Computed values

At the r²SCAN level, orthorhombic Ca2Pd2Bi (Immm) shows an atomic volume of 23.5 Å³ per atom. According to r²SCAN, tetragonal PtVO4 (I41md) has an atomic volume of 10.3 Å³ per atom.